Computed values

Q: What does RPBE//rev-vdW-DF2 give for chlorine transfer to the surface (MoOCl* → MoO* + Cl*) on Si-terminated Mo3Si(110) with an initial Si adatom density of 14.8 nm⁻² (lateral cell area: 1.35 nm²) (remark: an adsorbed state may be short-lived; the layer has a lower arrangement that the search missed; the surface itself rearranges)?
A: The activation barrier from the adsorbed reactant is 0.39 eV.

Task: estimate the HSE06 result for Co on Al's site in InAlP2 [P-4m2] (remark: this method missed its lab check).
Answer: highest stable charge 0.00 e and lowest stable charge -1 e

Task: estimate the r²SCAN result for an extra Ga atom in amorphous La2Si2O7 (charge +1, mean over cells' lowest sites) (remark: this method missed its lab check; a learned potential made the glass).
Answer: distance from Ga to its nearest atom 1.88 Å

Task: estimate the PBEsol ΔSCF on r2SCAN+rVV10 geometries result for a C atom (in C4H12N2Si; bonded to 3 H and N; C-N 1.49 Å; one of 3 alike) of reacted SiH(NMe2)3 (split into C4H12N2Si (on Ga and O), H (on Ga) and C2H6N (on Ga)) on bare β-Ga2O3(010) (coverage 0.73 per nm²) (remark: not checked against measurements; the surface is metastable, as it has a lower form; other products may be lower).
Answer: core-level C 1s binding-energy shift (relative to C bonded to 3 H and N in gaseous SiH(NMe2)3) 0.25 eV